{"formula": "gaseous Ge(OiPr)2", "xc": "ωB97M-V//PBE0-D3(BJ)", "ground-state spin multiplicity": 1}